Computed values

Compound & Case & Theory & Remark & Result \\
\hline
amorphous gallium-zinc oxide (5:1 Ga:Zn) & Ga atom (bonded to 4 O; 3.37 Å from the defect) at interstitial H (charge -1; as H on metal; nearest metals Ga at 1.6 Å, Zn at 2.2 Å, Zn at 2.8 Å, Ga at 2.9 Å and Ga at 3.0 Å) & DFT (r2SCAN) & such values missed their lab check; a learned potential made the glass; usually not the lowest form at this charge; the sign means little, as η is near 1 & ⁷¹Ga quadrupolar coupling constant C_Q 10.8 MHz; EFG asymmetry parameter η 0.90 \\
amorphous In-Ga oxide (In:Ga = 1:5) & Ga atom (bonded to 4 O at 1.85 to 1.88 Å) (the higher in coupling of 2 such), defect-free, quenched sample 5 & DFT (r2SCAN) & such values missed their lab check; a learned potential made the glass & ⁷¹Ga quadrupolar coupling constant C_Q 12.5 MHz; EFG asymmetry parameter η 0.89 \\
amorphous Ga$_2$O$_3$ (a-Ga$_2$O$_3$) & Ga atom (bonded to 5 O; 3.78 Å from the defect) at an O vacancy (charge +2; the missing O was bonded to 3 Ga; nearest metals Ga at 1.7 Å, Ga at 2.1 Å, Ga at 2.8 Å, Ga at 3.1 Å and Ga at 3.6 Å) & LAK on r2SCAN geometries & such values missed their lab check; a learned potential made the glass; includes a lasting rearrangement of the glass & ⁷¹Ga quadrupolar coupling constant C_Q -19.3 MHz \\